| formula | case | functional | remark | result |
|---|---|---|---|---|
| H<sub>2</sub>* + F* → HF* + H* over Ir(211) at an F precoverage of 14.6 per nm² | 1.09 nm² cell | r2SCAN+rVV10//rev-vdW-DF2 | the same calculation in rev-vdW-DF2 missed its lab check on clean surfaces' barriers; an adsorbed state may be short-lived; the layer rearranges into a lower form than its reference; the layer has a lower arrangement that the search missed; the layer rearranges into a higher form than its reference, and a lower one may exist; the top lies below the separated reactants or products | activation energy of the reverse reaction from the separately adsorbed products 1.28 eV |
| gas-phase insertion TaH3Cp2 + SiF2 → TaH2(SiHF2)Cp2 | - | ωB97X-D3(BJ) | - | length of the reacting Ta–H bond in the first reactant 1.77 angstrom; Mayer bond index for the Ta-H bond that reacts in the first reactant 0.92; Hirshfeld atomic charge on tantalum in reactant 1 0.25 e |
| reaction Ti(cyclo[CCHCHCHCH])(N(CH3)2)3* → Ti(N(CH3)2)3* + cyclo[CCHCHCHCH]* on Si/Ti-terminated C54-TiSi2(131) (axes a < b < c) | - | optB88-vdW//rev-vdW-DF2 | this method puts whole depositions too far uphill; an adsorbate's ring lies on the surface, and has nearly left its metal | Δ<sub>r</sub>E for separately adsorbed species -1.93 eV |
| Ge(100)-(2×1) with 0.5 ML OH and 0.5 ML H (one of each on every dimer, OH all on one side of the row) | band of the rock of CH3 bonded to N (mixed with the N-C stretch of CH2 bonded to C and N; rock of CH3 bonded to C; the higher in wavenumber of 2 such; 3 modes per cell) at the reacting site after the step O-H* + Hf(NEtMe)4 → O-Hf(NEtMe)3* + HNEtMe, 1.3 nm² cell | r2SCAN+rVV10 | not checked against measurements; the product may have lower forms | out-of-plane IR intensity per cell 8.3 km/mol |